With DFT (PBEsol), we obtain for antimony replacing manganese in Mn-Al compound MnAl₁₂ (Im3̄, No. 204) (1 in every 4 substituted) a substitution energy of 4.13 eV.